* Y3RhIr2ZnSn2 [Amm2]: DFT (r2SCAN) states at the Fermi level 0.57 per eV per atom
* Ti3Mn8Al [#156]: DFT (r2SCAN) nearest neighbours (Mn–Mn) 2.39 Å, nearest neighbours (Ti–Ti) 2.81 Å, nearest neighbours (Mn–Al) 2.84 Å, nearest neighbours (Ti–Mn) 2.84 Å
* CaPrO(BO3) [#62]: DFT (r2SCAN) electron mass (along b) 0.43 m_e, electron mass (along c) 0.73 m_e, electron mass (along a) 0.91 m_e
* AgCrSnSe4 [#74]: DFT (r2SCAN) electrons per atom (filled shells, Ag 4d) 9.8, band centre from the valence band top (filled shells, Ag 4d) -3.42 eV, electrons per atom (filled shells, Cr 3d) 4.7, band centre from the valence band top (filled shells, Cr 3d) -2.16 eV, electrons per atom (filled shells, Sn 5s) 1.3, band centre from the valence band top (filled shells, Sn 5s) -7.71 eV